LDA on r2SCAN+rVV10 geometries gives a vacuum-separated ZrO2 (101) slab containing 6 cation planes and constructed from the tetragonal structure (space group P42/nmc) (indexed on a 3.6 × 3.6 × 5.2 Å cell, with 2 H2O taken up on each face, doped with 1 Si for Zr per 45 Å² cell, dopants in the second cation layer) (remark: not checked against measurements) a solution energy (taking up α-cristobalite and giving off monoclinic ZrO2) of -0.010 eV per Si.